ensemble Monte Carlo (on r²SCAN's valleys corrected by HSE06) predicts that MgZnO2 (P3m1) has an electron v$_{d}$,max of 2.68 10⁷ cm/s, a field required for 90% of maximum electron velocity of 340 kV/cm, a Monte Carlo electron mobility along the field of 380 cm²/(V s), an average electron energy at 300 kV/cm of 0.220 eV, an average electron transit velocity for the first 50 nm traveled in a 300 kV/cm field of 2.04 10⁷ cm/s and a v$_{drift}$ (electrons, F = 300 kV/cm) of 2.20 10⁷ cm/s.
DFT (r2SCAN) predicts that In$_{2}$Cu$_{2}$SeS$_{3}$ (C2) has a r2SCAN phonon thermal conductivity in the a direction at 300 K from Boltzmann transport theory of 7.59 W/mK, a b-axis lattice thermal conductivity at 300 K from the Boltzmann transport equation with r2SCAN of 6.36 W/mK, a r2SCAN BTE lattice thermal conductivity along c at 300 K of 7.06 W/mK, a cutoff MFP giving half of the total lattice thermal conductivity at 300 K by the BTE with the r2SCAN meta-GGA of 203.0 nm, an average lattice thermal conductivity κ$_{L}$ at 300 K without isotope scattering (Boltzmann transport equation, r2SCAN) of 6.96 W/mK and a four-phonon (4ph) share of scattering among the phonons responsible for heat transport at 300 K from the Peierls–Boltzmann equation in r2SCAN of 16.9 %.